{"formula": "orthorhombic Re4MoB3", "sg": "Cmcm", "xc": "DFT-r2SCAN", "shear modulus of elasticity [GPa]": 150, "elastic modulus [GPa]": 397}
{"formula": "YAl3O6", "sg": "C2/c", "xc": "DFT-r2SCAN", "shear modulus of elasticity [GPa]": 90, "elastic modulus [GPa]": 230}
{"formula": "hexagonal AlMo3Zr2", "sg": "P63/mmc", "xc": "DFT-r2SCAN", "shear modulus of elasticity [GPa]": 63, "elastic modulus [GPa]": 168}
{"formula": "orthorhombic Pt2CdCuO6", "sg": "Cmmm", "xc": "r²SCAN+U", "shear modulus of elasticity [GPa]": 64, "elastic modulus [GPa]": 173}
{"formula": "HgCd2BeTe4", "sg": "Pmn21", "xc": "r²SCAN+rVV10", "shear modulus of elasticity [GPa]": 18, "elastic modulus [GPa]": 47}
{"formula": "ScHfN2", "sg": "P4/mmm", "xc": "DFT-r2SCAN", "shear modulus of elasticity [GPa]": 191, "elastic modulus [GPa]": 457}
{"formula": "trigonal NbTi2Te6", "sg": "P-31m", "xc": "r²SCAN+D4", "shear modulus of elasticity [GPa]": 20, "elastic modulus [GPa]": 49}
{"formula": "tetragonal Nb2Ti2Te", "sg": "P4/nmm", "xc": "r²SCAN+rVV10", "shear modulus of elasticity [GPa]": 39, "elastic modulus [GPa]": 99}
{"formula": "triclinic Ba4NaGe2ON5", "sg": "P-1", "xc": "DFT-r2SCAN", "shear modulus of elasticity [GPa]": 22, "elastic modulus [GPa]": 60}
{"formula": "rhombohedral ZnNa4P2", "sg": "R-3m", "xc": "DFT-r2SCAN", "shear modulus of elasticity [GPa]": 14, "elastic modulus [GPa]": 35}
{"formula": "LuScPtB3C3Bi", "sg": "R3", "xc": "DFT-r2SCAN", "shear modulus of elasticity [GPa]": 60, "elastic modulus [GPa]": 154}
{"formula": "tetragonal Al2AgLiTe4", "sg": "I-4", "xc": "DFT-r2SCAN", "shear modulus of elasticity [GPa]": 16, "elastic modulus [GPa]": 42}
{"formula": "trigonal GaSi2Se", "sg": "P-3m1", "xc": "r²SCAN+rVV10", "shear modulus of elasticity [GPa]": 30}
{"formula": "monoclinic Ba3CaAlO8As", "sg": "Pc", "xc": "DFT-r2SCAN", "shear modulus of elasticity [GPa]": 38, "elastic modulus [GPa]": 97}
{"formula": "α-TiNI", "sg": "Pmmn", "xc": "r²SCAN+rVV10", "shear modulus of elasticity [GPa]": 33, "elastic modulus [GPa]": 81}
{"formula": "rhombohedral Hf3B2N2", "sg": "R-3m", "xc": "DFT-r2SCAN", "shear modulus of elasticity [GPa]": 201, "elastic modulus [GPa]": 482}
{"formula": "Mg3Sb2Se6", "sg": "C2/m", "xc": "DFT-r2SCAN", "shear modulus of elasticity [GPa]": 27, "elastic modulus [GPa]": 66}
{"formula": "corundum-type vanadium sesquioxide", "lab value": "shear modulus = 80.18 GPa (α-Al2O3 type (trigonal), single crystal, 273 K, Hill average, ultrasonic pulse)", "xc": "DFT-r2SCAN", "shear modulus of elasticity [GPa]": 92, "elastic modulus [GPa]": 239}
{"formula": "Y2Cu2Ge3", "sg": "Cmcm", "xc": "DFT-r2SCAN", "shear modulus of elasticity [GPa]": 68, "elastic modulus [GPa]": 167}
{"formula": "Zn5Te4S", "sg": "Imm2", "xc": "r²SCAN+rVV10", "shear modulus of elasticity [GPa]": 27, "elastic modulus [GPa]": 69}
{"formula": "rhombohedral Hf2CN", "sg": "R-3m", "xc": "DFT-r2SCAN", "shear modulus of elasticity [GPa]": 199, "elastic modulus [GPa]": 477}
{"formula": "monoclinic BaC", "sg": "C2/m", "xc": "DFT-r2SCAN", "shear modulus of elasticity [GPa]": 5, "elastic modulus [GPa]": 14}
{"formula": "CsCaLaNi6P6", "sg": "P4/nmm", "xc": "DFT-r2SCAN", "shear modulus of elasticity [GPa]": 44, "elastic modulus [GPa]": 111}
{"formula": "monoclinic Sr4Sb2Se", "sg": "Cc", "xc": "r²SCAN+rVV10", "shear modulus of elasticity [GPa]": 22, "elastic modulus [GPa]": 54}
{"formula": "cubic AlF3 (aluminum fluoride)", "sg": "Im-3", "xc": "DFT-r2SCAN", "shear modulus of elasticity [GPa]": 71, "elastic modulus [GPa]": 148}
{"formula": "rhombohedral Sn2CuIrRhZr2Li", "sg": "R3m", "xc": "r²SCAN+rVV10", "shear modulus of elasticity [GPa]": 50, "elastic modulus [GPa]": 135}
{"formula": "tetragonal Co4Mn2NbTa", "sg": "P4/mmm", "xc": "DFT-r2SCAN", "shear modulus of elasticity [GPa]": 98, "elastic modulus [GPa]": 251}
{"formula": "hexagonal Ti4La2O11", "sg": "P63", "xc": "DFT-r2SCAN", "shear modulus of elasticity [GPa]": 58, "elastic modulus [GPa]": 153}
{"formula": "HfTa23C12", "sg": "P3m1", "xc": "DFT-r2SCAN", "shear modulus of elasticity [GPa]": 151, "elastic modulus [GPa]": 381}
{"formula": "cubic SnY3B", "sg": "Pm-3m", "xc": "DFT-PBEsol", "shear modulus of elasticity [GPa]": 54, "elastic modulus [GPa]": 129}
{"formula": "monoclinic MoTiLaSrO6", "sg": "Pc", "xc": "r²SCAN+U", "shear modulus of elasticity [GPa]": 83, "elastic modulus [GPa]": 215}
{"formula": "TiTa3C4", "sg": "Pm-3m", "xc": "DFT-r2SCAN", "shear modulus of elasticity [GPa]": 235, "elastic modulus [GPa]": 568}